## BaCu<sub>2</sub>In in R-3m, (11-20) slab, 6.7 Å film
DFT-r2SCAN results
density of states within about 0.2 eV of the Fermi level: 0.781 states/eV per atom

## V<sub>4</sub>Fe<sub>5</sub>Ga in P4/mmm, (101) slab, 8.4 Å film
DFT-PBEsol results
remark: doubtful
density of states within about 0.2 eV of the Fermi level: 0.932 states/eV per atom
spin polarisation near the Fermi level: 8.76 %
largest spin moment on one atom: 1.910 μB

## Pd<sub>5</sub>NiGeSi<sub>2</sub> in Amm2, (010) slab, 11.3 Å film
DFT-r2SCAN results
density of states within about 0.2 eV of the Fermi level: 0.257 states/eV per atom

## Co2AlSi2 in P-3m1, (10-10) surface, 13.5 Å film
DFT-HSE06 results
density of states within about 0.2 eV of the Fermi level: 0.264 states/eV per atom

## Ti<sub>3</sub>Te, slab model of the (111) surface, about 7 Å thick, with Sn for the outermost Ti
DFT-HSE06 results
density of states within about 0.2 eV of the Fermi level: 0.645 states/eV per atom

## Ag<sub>3</sub>InSn<sub>2</sub> in Cmcm, (010) slab, 8.5 Å film
DFT-HSE06 results
density of states within about 0.2 eV of the Fermi level: 0.333 states/eV per atom

## RuIrCo<sub>3</sub> in Imm2, (010) slab, 5.3 Å film
DFT-PBEsol results
density of states within about 0.2 eV of the Fermi level: 1.955 states/eV per atom
spin polarisation near the Fermi level: -32.97 %
largest spin moment on one atom: 1.724 μB

## Pt<sub>2</sub>Au<sub>3</sub> in R-3m, (10-11) slab, 7.3 Å film
DFT-PBEsol results
density of states within about 0.2 eV of the Fermi level: 0.744 states/eV per atom